DFT results

According to DD-r²SCAN, O_C in 4H-SiC (C k-site, spin moment 1 μB at q = +1, 0 μB at q = 0, not the ground-state structure at q = +1 but a metastable one) has a (1+/0) level relative to the valence band maximum of 2.48 eV and a donor ionization energy (1+/0) of 1.02 eV.

At the G0W0 from r²SCAN + r²SCAN relaxation energies level, Cu_Zr in t-ZrO2 (remark: less sure for a partly filled d or f shell; the host's gap may be too narrow; a doubtful quasiparticle; not converged with the cell's size; not checked against measurements) shows a (2−/3−) level relative to the valence band maximum of 4.81 eV.

According to DD-RSH-CAM, O_i in wurtzite CdSe (space group P63mc, hexagonal) (remark: a lower state may be missing; spin-orbit coupling matters here, and is left out; this method missed its lab check) has a (1+/0) level relative to the valence band maximum of 0.53 eV and a donor ionization energy (1+/0) of 1.57 eV.

According to HSE06, interstitial N in B4C (space group Cm) (remark: a lower state may be missing; the host's gap may be too narrow; this method missed its lab check) has an acceptor ionization energy (0/1−) of 1.14 eV and a (0/1−) level's depth below the conduction band minimum of 2.65 eV.

At the DD-RSH-CAM + a hydrogenic model with r²SCAN's band mass level, interstitial As in zinc-blende InSb (space group F-43m) (remark: an unsure finite-size correction; a lower state may be missing; spin-orbit coupling matters here, and is left out; this method missed its lab check) shows a (1+/0) level relative to the valence band maximum of 0.44 eV and a donor ionization energy (1+/0) of 0.00 eV.

At the r²SCAN level, Se on Si's site next to interstitial H in diamond cubic Si (space group Fd-3m) (net spin 0 μB at charge +1 and 1 μB at charge 0) (remark: depends on the cell's size; this method missed its lab check) shows a (1+/0) level relative to the valence band maximum of 0.76 eV and a donor ionization energy (1+/0) of 0.01 eV.

According to DD-PBE0 on r²SCAN geometries, an extra Cu atom in amorphous ZnSnO3 (mean over cells' lowest sites) (remark: not checked against measurements; a learned potential made the glass) has a (2+/1+) level relative to the valence band maximum of 2.32 eV.

According to DD-r²SCAN, As_Si–F_O in α-quartz SiO2 (space group P3221, trigonal) (minimum-energy configuration at every charge state) (remark: the pair may not be bound; not checked against measurements) has a (2+/0) level relative to the valence band maximum of 3.50 eV, a pressure derivative of the (+2/0) level position above the valence-band maximum of 136 meV/GPa and a pressure coefficient of E_C − ε(+2/0) of -7 meV/GPa.

According to r²SCAN+rVV10+SOC, Sb_ad on free-standing monolayer PdSe2 (pentagonal) (remark: such values missed their lab check) has a (1+/0) level relative to the valence band maximum of 0.26 eV, a donor ionization energy (1+/0) of 1.35 eV, a charge-state transition energy E(+1/0) on the absolute vacuum scale of -5.35 eV, an acceptor ionization energy (0/1−) of 1.34 eV, a (0/1−) level's depth below the conduction band minimum of 0.27 eV and a charge-state transition energy E(0/-1) on the absolute vacuum scale of -4.27 eV.

At the r²SCAN level, interstitial oxygen in amorphous indium gallium zinc oxide (In:Ga:Zn = 1:3:6) (at a site where it rests at charge 0 as a peroxide ion, with O bonded to Ga at 1.94 Å, Ga at 1.97 Å, Zn at 2.35 Å, and O bonded to Zn at 2.06 Å, Zn at 2.32 Å, Zn at 2.49 Å) (remark: a learned potential made the glass; not checked against measurements, and a related check on crystals missed; one site in one model; the holes would rather be in the valence band) shows a (0/2−) level relative to the valence band maximum of -0.03 eV.

According to DD-RSH-CAM, C_Hf in monoclinic HfO2 (space group P21/c, monoclinic) has a (1+/0) level relative to the valence band maximum of 1.59 eV, a donor ionization energy (1+/0) of 5.20 eV, a (0/2−) level relative to the valence band maximum of 5.20 eV, a (0/2−) level's depth below the conduction band minimum of 1.59 eV, a (2−/4−) level relative to the valence band maximum of 5.81 eV and a (2−/4−) level's depth below the conduction band minimum of 0.97 eV.

According to r²SCAN, substitutional N on the O site in amorphous In-Ga-O (In:Ga = 1:2) (at the oxygen site with four gallium nearest neighbours at 1.88, 1.94, 2.03 and 2.07 Å prior to defect formation) (remark: a learned potential made the glass; not checked against measurements, and a related check on crystals missed; one site in one model) has a (1+/1−) level relative to the valence band maximum of 1.12 eV.